Calculated properties

r²SCAN gives an unsupported nanowire of diameter 2.15 nm with its axis along [110], made of iridium (Ir) [No. 225] (69-atom repeat unit, axial transport at 300 K) (remark: not checked against measurements) a ballistic conductance at E − E$_{F}$ = -0.2 eV of 70.2 G₀, a ballistic conductance at E − E$_{F}$ = -0.1 eV of 73.4 G₀, a ballistic conductance at E − E$_{F}$ = +0.1 eV of 65.4 G₀ and a ballistic conductance at E − E$_{F}$ = +0.2 eV of 66.8 G₀. ωB97M-V/SMD//B3LYP-D4 with 12 explicit outer waters and a learned potential's vibrations predicts that the aqueous conversion of [Pb(HO2)3]⁻ (trigonal pyramidal, singlet, ligand bound by 3 O, protonated at O ×3) to [Pb(HO2)3(H2O)]⁻ (seesaw, singlet, ligand bound by 3 O, protonated at O ×3) (balanced by liquid water; ligand, in any protonation state: peroxide) (remark: not checked against measurements; unsure by about 10 kJ/mol) has a standard Gibbs free energy change at 25 °C of 5.0 kJ/mol. r2SCAN+rVV10//rev-vdW-DF2 gives the reaction Ru(cymene)(tmm)* + O* → Ru(cyclo[C(C(CH3)2)CHCHC(CH3)CHCH])(tmm)* + OH* on Ru(0001) precovered with 7.5 O per nm² (1.59 nm² cell, cymene: p-cymene, tmm: trimethylenemethane) (remark: the same calculation in rev-vdW-DF2 missed its lab check on clean surfaces' barriers; the clean surface's cell may differ in width; the clean surface's value is doubtful) a ΔE$_{TS}$ relative to the clean surface (gas-phase reference for both) of 1.21 eV. HSE gives the iron–beryllium complex (Fe$_\text{Ga}$–Be$_\text{Ga}$) in beta-gallium(III) oxide [No. 12] (most stable geometry for each charge state) (remark: the supercell may bias an open shell's anisotropy; not checked against measurements) a minimum principal component of the elastic dipole tensor for q = 0 (positive = expansive) of -13.1 eV, a median of the three elastic dipole tensor eigenvalues for the defect with charge 0 (positive when the crystal tends to expand) of -7.3 eV and a P$_{1}$ in the 0 charge state (elastic dipole principal values ordered P$_{1}$ ≥ P$_{2}$ ≥ P$_{3}$, positive for dilatation of the crystal) of -0.5 eV. transition-state theory with Eckart tunneling on ωB97M-V//ωB97X-D3(BJ) predicts that the vapor-phase conversion of Hf(C$_{2}$H$_{5}$)Cl$_{3}$ and Zn(C$_{2}$H$_{5}$)$_{2}$ into Hf(C$_{2}$H$_{5}$)$_{2}$Cl$_{2}$ and Zn(C$_{2}$H$_{5}$)Cl by exchange of ligands (remark: not checked against measurements; a lower saddle may exist; part of the path wasn't followed, so the barrier may be higher; overstated, as the saddle lies below the reactants) has a log10 of the reaction efficiency k/k$_{coll}$ at 100 °C in the high-pressure limit of -6.7, a log10 of the reaction efficiency k/k$_{coll}$ at 200 °C in the high-pressure limit of -6.7, a log10 of the reaction efficiency k/k$_{coll}$ at 300 °C in the high-pressure limit of -6.7 and a log10 of the reaction efficiency k/k$_{coll}$ at 400 °C in the high-pressure limit of -6.7. harmonic transition-state theory on rev-vdW-DF2 predicts that AlCl2I* → AlClI* + Cl* on Al/Cu-terminated θ-CuAl2(101) (remark: this method missed its lab check on barriers) has a log10 k$_{fwd}$ (s⁻¹) at 200 °C of 11.9, a log10 k$_{fwd}$ (s⁻¹) at 300 °C of 12.0, a log10 k$_{fwd}$ (s⁻¹) at 400 °C of 12.1, a lg(k$_{rev}$/s⁻¹) at 300 °C, site-normalised, unit coverages of 11.9 and a log10 of the reactive uptake coefficient per gas-surface collision at T = 300 °C of 0.0. transition-state theory on r2SCAN+rVV10 gives the reaction SnH2* → SnH* + H* (decomposition of an adsorbed fragment; the group's H moves to a surface Ge atom that is two bonds from its site) bridging the two atoms of one dimer (Ge and Ge) on Si(001)-2×1 slab with Ge as its top layer and no other adsorbates (periodic cell with a 2.36 nm² cross section) (remark: this method missed its lab check on barriers) a log_10 of the elementary rate constant k in s⁻¹ for passage over the barrier at T = 400 °C of 9.1, a log_10 of the elementary rate constant k in s⁻¹ for passage over the barrier at T = 600 °C of 9.8, a log_10 of the elementary rate constant k in s⁻¹ for passage over the barrier at T = 800 °C of 10.3 and a log_10 of the elementary rate constant k in s⁻¹ for passage over the barrier at T = 1000 °C of 10.7. r2SCAN on HSE06 geometries predicts that Ir on Ge's site in rutile GeO2 [P42/mnm] (charge 0, spin 1/2, about D2h symmetry, nucleus: O with 2 Ge at 1.86 to 1.89 Å and 1 Ir at 1.97 Å, 1.97 Å from the atom with the most spin, mean of 4 alike) (remark: in a test radical the isotropic part was over 25% off the all-electron value) has an isotropic ¹⁷O hyperfine constant A$_{iso}$ of -5.22 MHz and a ¹⁷O dipolar hyperfine coupling T (A∥ = a$_{iso}$ + 2T) of -6.67 MHz. HSE predicts that an osmium-on-aluminum substitution in 2H-aluminum nitride (charge +2, spin 1/2, about Cs symmetry, nucleus: N with 1 Os at 1.94 Å and 3 Al at 1.94 to 1.95 Å, 1.94 Å from the atom with the most spin) (remark: the sign means little, as η is near 1) has a ¹⁴N nuclear quadrupole coupling constant of -2.35 MHz and a nuclear quadrupole coupling asymmetry η of 0.97. HSE predicts that the hydrogen–phosphorus complex (H$_\text{i}$–P$_\text{N}$) in hexagonal gallium(III) nitride (spin-polarized, total moment 1 μB at charge state 0 and 0 μB at charge state -1, not the lowest-energy structure but a metastable one at charge state 0) (remark: one charge is never the lowest (negative U); such values missed their lab check) has a free-to-bound emission linewidth at 0 K (hole capture in charge state -1) of 0.37 eV. PBE0-D3(BJ)//ωB97X-D3(BJ) gives gaseous CrO2Et2 (name: diethyldioxochromium) (remark: not checked against measurements) an adiabatic ionisation energy to the rearranged cation of 7.66 eV, a vertical EA of 1.99 eV, an AEA of 2.55 eV and a first VDE of the corresponding monoanion of 2.97 eV. r2SCAN+rVV10 predicts that one NH3 molecule in Si-rich a-SiN:H with 13 at.% H (Si$_{52}$N$_{56}$H$_{16}$ model) (at the bottleneck in one periodic cell, closest contact 1.31 Å between H of the gas and H of the glass, opening centred 1.57 Å from the nearest atom of the undisturbed structure) (remark: the glass is a bond-switching model; bonds of the glass change; for the intact gas, which may also react with the glass; the gas only turns or shifts at the saddle; a lower path may be missing) has a length of the diffusive jump over the energy barrier of 0.0 angstrom, a largest net host-atom displacement for the hop across the barrier of 0.0 angstrom, a diffusion barrier of that individual hop from its less stable site, with coarser settings of 0.33 eV and an activation energy for that single hop out of the deeper well (coarser computational settings) of 0.33 eV. r²SCAN gives HfO$_{2}$:Sr (Pca2₁, 6.25% cation-site substitution, 3.12% of O sites vacant for charge balance) ((111) film, 0% biaxial strain, one Hf$_{30}$Sr$_{2}$O$_{62}$ SQS, lowest-barrier unconstrained switching path found, 32 f.u.) (remark: not checked against measurements) a transition-state energy for polarization switching, relative to the initial polar state of 29.5 meV per formula unit. optB88-vdW//rev-vdW-DF2 gives Ru(acac)2 adsorbed on Al-terminated RuAl(100) precovered with 7.4 Al per nm² (1.61 nm² cell, acac: acetylacetonate) (remark: the same calculation in rev-vdW-DF2 missed its lab check on clean surfaces; it binds differently on the clean surface) a weakening of adsorption relative to the clean surface (positive if weaker) of 0.04 eV. HSE06 on r2SCAN geometries predicts that an O atom (bonded to 1 In, 1 Ga and 1 Zn at 1.82 to 2.21 Å) in amorphous In-Ga-Zn oxide (In:Ga:Zn = 1:3:6) (defect-free, quenched sample 6) (remark: such values missed their lab check; a learned potential made the glass) has a C_Q (e²qQ/h) of ¹⁷O of 3.76 MHz. r2SCAN+rVV10 gives a C atom (bonded to 3 H and C; one of 3 alike) of intact adsorbed AlEt3 on Si(100)-(2×1) with every dimer capped by one NH$_{2}$ and one H, the NH$_{2}$ groups aligned on one side of the row (at a coverage of 0.85/nm²) a shortest C-H bond distance of 1.09 angstrom, a distance from C to its farthest bonded H neighbor of 1.10 angstrom, a C–C bond length of 1.54 angstrom and a vertical position with respect to the top non-H surface atom prior to adsorption of 2.6 angstrom. HSE06 on r2SCAN geometries gives an O atom (bonded to 2 In, 1 Ga and 1 Zn; 3.26 Å from the defect) at an O vacancy with one H 6.8 Å away (charge +1; as H on metal; the missing O was bonded to 2 In, 1 Ga and 1 Zn; the metals nearest to the vacant site are Zn at 1.9 Å, In at 1.9 Å, Ga at 2.3 Å, In at 2.5 Å and In at 3.4 Å) in a-In–Ga–Zn–O with cation ratio In:Ga:Zn = 3:2:1 (remark: such values missed their lab check; a learned potential made the glass; includes a lasting rearrangement of the glass) a C_Q (e²qQ/h) of ¹⁷O of 4.96 MHz. PBEsol on r2SCAN geometries gives Ti interstitial in a-HfO$_{2}$ (net charge +4, Fermi energy at midgap, cell average over ground-state sites) (remark: not checked against measurements; a learned potential made the glass; this method may prefer other sites) a solution energy relative to bulk Ti of -3.16 eV and a solution energy relative to a free Ti atom of -8.98 eV. HSE06+rVV10 on r2SCAN+rVV10 geometries predicts that Ta adatom on free-standing single-layer 1H-MoS$_{2}$ containing three empty S columns about one ring (remark: not checked against measurements; leaving the opening costs more; at its deepest site the atom has taken the place of one Mo, which it pushed off) has a ΔE‡ for passage through the sheet from the most stable site of 2.34 eV. optB88-vdW//rev-vdW-DF2 predicts that the reaction Al(dmap)* → Al* + dmap* on Al-terminated Ni2Al3(10-11) (dmap: 1-dimethylamino-2-propoxide) (remark: this method puts whole depositions too far uphill) has a ΔE of reaction with adsorbates at infinite separation of -0.39 eV. r2SCAN+rVV10 gives aniline adsorbed on bare β-Si3N4(10-10) (coverage 0.76 per nm², intact) (remark: at best metastable, as a reacted form is lower in r2SCAN+rVV10; a bond of the surface opens) a d$_{min}$(N_ads-Si_surf) of 1.94 angstrom, a largest C-N bond length change upon adsorption of 0.069 angstrom, a largest Δr(C–C) upon adsorption of -0.016 angstrom and a largest N-H bond length change upon adsorption of 0.014 angstrom. HSE predicts that N on O's site near the interface of amorphous HfO2 on amorphous InGa3Zn2O8 (0.6 Å into the amorphous InGa3Zn2O8 from interface 1, at a site bonded to 1 Ga + 1 Hf + 1 Zn) (remark: one site in one model; a metastable level; the glass itself may hold the carrier; this method missed its lab check) has a 0/-1 CTL referenced to the VBM of amorphous InGa$_{3}$Zn$_{2}$O$_{8}$ of 2.42 eV, a CTL (0/-1) depth below the a-InGa$_{3}$Zn$_{2}$O$_{8}$ CBM of 0.45 eV, a 0/-1 CTL referenced to the VBM of amorphous HfO$_{2}$ of 1.87 eV and a CTL (0/-1) depth below the a-HfO$_{2}$ CBM of 3.68 eV. harmonic transition-state theory on RPBE//rev-vdW-DF2 gives the reaction SiH(CH3)3* → Si(CH3)3* + H* on Mo(110) precovered with 2.3 acac per nm² (1.75 nm² cell, acac: acetylacetonate) (remark: the layer has a lower arrangement that the search missed; may be too fast, as any rise to the separated fragments isn't counted) a log₁₀ of the reaction probability per gas-surface collision at 300 °C, without blocking by the layer of -21.3. PBE0-D3(BJ)//ωB97X-D3(BJ) gives the gas-phase dissociative electron attachment e⁻ + Mg(OH)(Me-amd) → Mg(OH)⁻ + Me-amd (Me-amd: N,N'-dimethylacetamidinato) (remark: not checked against measurements) a reaction threshold energy from thermochemistry at 0 K of 3.02 eV. PBE0-D3(BJ)//ωB97X-D3(BJ) (ωB97X-V for some structures) gives the gas-phase ligand exchange WF6 + In(CH3)3 → W(CH3)F5 + In(CH3)2F (remark: not checked against measurements) a Δ‡H at 298 K (singlet PES, referenced to separated reactants) of 53.9 kJ/mol. LC-ωPBE-D3(BJ)/SMD//B3LYP-D4 predicts that the aqueous cleavage of the Si-Si bond of SiH2(NH2)-SiH3 (a cluster model of silicon-rich nitride) by F⁻ (3 additional explicit H₂O, etchant at 1 mol L⁻¹, associative reaction path) (remark: this method missed its lab check) has a Gibbs free energy of activation ΔG‡ at 25 °C for the greatest climb from the reactants or any previously reached minimum of 74.3 kJ/mol and a log₁₀(k$_{TST}$/s⁻¹) per bond (25 °C, [etchant] = 1 M) of -0.2. HISS gives N_O near the a-Al$_{2}$O$_{3}$/a-InGa$_{3}$Zn$_{2}$O$_{8}$ interface (0.2 Å into the amorphous InGa3Zn2O8 from interface 1, at a site bonded to 1 Al + 1 Ga + 1 Zn, Fermi level at the VBM of amorphous InGa3Zn2O8, against N2 molecules and O2 molecules) (remark: one site in one model; a nearby site is lower; a lower state of another sort isn't counted; includes a wider rearrangement of the stack; not converged with the cell's size; not checked against measurements) a ΔE$_{f}$, charge state +3 of -3.17 eV. r²SCAN gives a Zn atom (neighbours O at 1.94, 1.97 and 1.98 Å; H at 1.66 Å; nearest metal Zn at 2.86 Å; 1.66 Å from the defect) at an O vacancy holding one H (charge -1; as H on metal; the missing O was bonded to 2 In and 2 Zn; nearest metals Zn at 1.9 Å, In at 2.1 Å, Zn at 2.4 Å, In at 2.5 Å and Zn at 2.9 Å) in amorphous indium-zinc oxide (1:2 In:Zn) (remark: not checked against measurements; a learned potential made the glass; it may ionize in a larger cell; metals trap two of the electrons, and in HSE06 such forms are almost never as stable as charge +1; includes a lasting rearrangement of the glass; without the cell's charged background, about 0.2 eV higher per unit of positive charge; with the core hole its sign may differ) an initial-state Zn 1s core-level shift (CLS) from the mean Zn binding energy in the defect-free film of 0.64 eV and an initial-state zinc 1s core-electron binding energy minus that of the same atom without the defect of 0.63 eV. G0W0@ωB97X-D3(BJ)//ωB97X-D3(BJ) predicts that gaseous MnI(CO)2 (name: dicarbonyliodomanganese) (remark: not checked against measurements) has a BE of occupied level 13 (levels counted from the highest, degeneracies grouped) of 16.4 eV, a BE of occupied level 14 (levels counted from the highest, degeneracies grouped) of 16.6 eV, a BE of occupied level 15 (levels counted from the highest, degeneracies grouped) of 17.0 eV, a BE of occupied level 16 (levels counted from the highest, degeneracies grouped) of 19.9 eV, a BE of occupied level 17 (levels counted from the highest, degeneracies grouped) of 19.9 eV and a BE of occupied level 18 (levels counted from the highest, degeneracies grouped) of 35.9 eV. TASK gives a complex of one nitrogen vacancy and 2 fluorine atoms near the interface of HfO$_{2}$ on GaN(0001) (1.5 Å deep in GaN, interface 1, Ga-face (0001) GaN/HfO$_{2}$) (remark: one site in one model; includes a wider rearrangement of the stack; the same calculation in HSE06 missed its lab check) a Fermi level position above the GaN VBM where the stable charge state changes between +1 and -1 of 3.03 eV. ωB97M-V/SMD//B3LYP-D4 predicts that the aqueous cleavage of the Si-N bond of Si(OPO(OH)2)(OH)2-NHSiH3 (a cluster model of nitride in phosphoric acid) by F⁻ with NH4⁺ (3 additional explicit water molecules, 1 M preassociated etchant, associative pathway) (remark: this method missed its lab check; the change with temperature is unreliable; a deeper minimum may come first, from which it would be higher; ωB97M-V's Si-N barriers are far below those from measured etch rates) has a Gibbs free energy of activation ΔG‡ at 80 °C for the greatest climb from the reactants or any previously reached minimum of 38.3 kJ/mol and a lg(k/s⁻¹) per bond from Eyring theory at 80 °C and c(preassociated etchant) = 1 mol/L of 7.2. ωB97M-V with measured sublimation enthalpies predicts that the reaction NiCp(NO)(g) + 11 O3(g) → Ni(s) + 5 CO2(g) + 3/2 H2(g) + NO(g) + 11 O2(g) + H2O(g) (remark: this method missed its lab check) has a reaction enthalpy ΔH at T = 298 K of -45.10 eV.